When cobalt disilicide in Fm-3m, No. 225 is calculated with RPBE on rescaled r²SCAN geometries (remark: not checked against measurements), the bulk Sharvin conductance per unit area in the [110] direction at 300 K is 0.783 ×10¹⁵ S/m². We ran PBEsol + non-self-consistent spin-orbit coupling on rescaled r²SCAN geometries on molybdenum phosphide in P-6m2, No. 187 (remark: not checked against measurements) and found that its bulk Sharvin conductance per unit area in the [0001] direction at 300 K is 0.757 ×10¹⁵ S/m². When ZrN in Fm-3m is calculated with DFT (r2SCAN) (remark: not checked against measurements), the bulk Sharvin conductance per unit area in the [110] direction at 300 K is 1.13 ×10¹⁵ S/m². When RuSi in Pm-3m is calculated with PBEsol + non-self-consistent spin-orbit coupling on rescaled r²SCAN geometries (remark: not checked against measurements), the bulk Sharvin conductance per unit area in the [110] direction at 300 K is 0.431 ×10¹⁵ S/m². When RhSi in P213 is calculated with RPBE on rescaled r²SCAN geometries (remark: not checked against measurements), the bulk Sharvin conductance per unit area in the [111] direction at 300 K is 0.105 ×10¹⁵ S/m².